First-principles data

* indium gallium zinc oxide [R3m], substitutional Li on the Ga site (Li_Ga), ordered approximant, net defect charge -2 e, 1×10²⁶ defects/m³, e-ph scattering omitted: r2SCAN + T-matrix and Boltzmann transport (remark: this method missed its lab check on dopants that give free carriers; the real, disordered material conducts heat much less well) average phonon-defect relaxation rate 1/τ at 1.5 THz, mass mismatch only 0.39 ns⁻¹, average phonon-defect relaxation rate 1/τ at 4 THz, mass mismatch only 3.8 ns⁻¹